r2SCAN predicts that Hf2NbMo3 [R-3m] has a mean density of states in a window of roughly ±0.2 eV centred on EF of 0.554 states/eV per atom, a polarization-averaged intraband plasma energy of 4.764 eV, a bare in-plane plasma frequency ωp,ab of 4.893 eV, a bare c-axis plasma frequency ωp,c of 4.496 eV, a (ρλ)_avg over directions of 12.91 10⁻¹⁶ Ω m² and an in-plane ρλ product of 12.31 10⁻¹⁶ Ω m².
optB86b-vdW gives the Hf-Pb compound Hf₃Pb [Cmcm] a mean density of states in a window of roughly ±0.2 eV centred on EF of 0.786 states/eV per atom.
r2SCAN gives titanium platinum boride (Ti₃PtB₄) [Pmmm] a mean density of states in a window of roughly ±0.2 eV centred on EF of 0.312 states/eV per atom.
r2SCAN predicts that titanium boride (Ti₃B₂) [P4/mbm] has a mean density of states in a window of roughly ±0.2 eV centred on EF of 1.095 states/eV per atom.
SCAN gives LaRu₂Si₂B [P4/mmm] a mean density of states in a window of roughly ±0.2 eV centred on EF of 0.378 states/eV per atom.
r2SCAN predicts that tantalum palladium nickel germanide (TaPdNi₂Ge₂) [P4mm] has a mean density of states in a window of roughly ±0.2 eV centred on EF of 0.507 states/eV per atom, a spin polarization near the Fermi level of -14.65 % and a maximum atom-resolved spin moment of 0.324 μB.
PBEsol predicts that the Ru-Al compound RuAl₂ [Cmcm] has a mean density of states in a window of roughly ±0.2 eV centred on EF of 0.370 states/eV per atom, a shear modulus (VRH average) of 95.94 GPa, an isotropic Young's modulus in the Voigt–Reuss–Hill (VRH) scheme of 243.5 GPa, a ΔE relative to I4/mmm of 58.57 meV atom⁻¹, a Voigt-Reuss-Hill Poisson ratio ν_VRH of 0.269 and a polycrystalline P-wave velocity of 6.966 km/s.
HSE06 predicts that YCuSi [P-62m] has a mean density of states in a window of roughly ±0.2 eV centred on EF of 0.098 states/eV per atom.
LDA predicts that the Ta-Ir compound Ta₂Ir [I4/mcm] has a mean density of states in a window of roughly ±0.2 eV centred on EF of 0.791 states/eV per atom.
HSE03 gives TiMoCN [I-4m2] (on the lattice of TiNbCN) a mean density of states in a window of roughly ±0.2 eV centred on EF of 0.517 states/eV per atom.
HSE06 predicts that the Nb-Mo-Al compound Nb₂MoAl [P4₂/mmc] (lattice fixed to that of V₂MoAl) has a mean density of states in a window of roughly ±0.2 eV centred on EF of 0.602 states/eV per atom.
r2SCAN gives the Ti-Ni-Pd compound TiNiPd₂ [P4/mmm] (external pressure of 3 GPa) a mean density of states in a window of roughly ±0.2 eV centred on EF of 0.429 states/eV per atom and an average vF of 2.326 10⁵ m/s.
OFR2 predicts that rhombohedral LaCuO₃ (uniaxial strain ∥ [112̄0]: +2.4%, transverse dimensions constant) has a mean density of states in a window of roughly ±0.2 eV centred on EF of 0.279 states/eV per atom.
PBEsol gives the Ca-Ag compound CaAg₂ [Imma] a mean density of states in a window of roughly ±0.2 eV centred on EF of 0.374 states/eV per atom.
r2SCAN gives the Ba-Pt-Ga compound BaPtGa [P6₃/mmc] (lattice fixed to that of SrPtGa) a mean density of states in a window of roughly ±0.2 eV centred on EF of 0.593 states/eV per atom, a polarization-averaged intraband plasma energy of 4.760 eV, a bare in-plane plasma frequency ωp,ab of 5.159 eV, a bare c-axis plasma frequency ωp,c of 3.839 eV, a (ρλ)_avg over directions of 14.28 10⁻¹⁶ Ω m² and an in-plane ρλ product of 13.25 10⁻¹⁶ Ω m².
WC gives the Ta-Au-Co compound TaAuCo [P6₃/mmc] (remark: doubtful) a mean density of states in a window of roughly ±0.2 eV centred on EF of 0.763 states/eV per atom.
HSE12s predicts that the Ni-Rh compound NiRh₂ [Immm] has a mean density of states in a window of roughly ±0.2 eV centred on EF of 0.934 states/eV per atom and an average vF of 3.734 10⁵ m/s.
r2SCAN predicts that InAl₃N₃As [Pm] (external pressure of 8 GPa) has a mean density of states in a window of roughly ±0.2 eV centred on EF of 0.042 states/eV per atom.
LDA (VWN)+SOC gives Hf₂CSb [P6₃/mmc] a mean density of states in a window of roughly ±0.2 eV centred on EF of 0.476 states/eV per atom.
LDA predicts that NaTiSe2 [I-4m2] has a mean density of states in a window of roughly ±0.2 eV centred on EF of 0.762 states/eV per atom, an average vF of 2.078 10⁵ m/s, a spin polarization near the Fermi level of 23.69 % and a maximum atom-resolved spin moment of 0.489 μB.
AM05 gives the Li-Lu-Zn compound LiLuZn [P6̄2m] a mean density of states in a window of roughly ±0.2 eV centred on EF of 0.820 states/eV per atom.
HSE06 predicts that the Ca-Pd-Ni-Zn compound Ca₂PdNiZn [Imm2] has a mean density of states in a window of roughly ±0.2 eV centred on EF of 0.342 states/eV per atom.
PBEsol+SOC gives tin lead silicide (Sn₂PbSi₅) [P4̄2m] (uniaxial [001] strain of -0.75%) a mean density of states in a window of roughly ±0.2 eV centred on EF of 0.028 states/eV per atom.
optB88-vdW gives strontium copper oxide (Sr₂CuO₃) [Immm] (+2% (010) biaxial strain) a mean density of states in a window of roughly ±0.2 eV centred on EF of 0.127 states/eV per atom.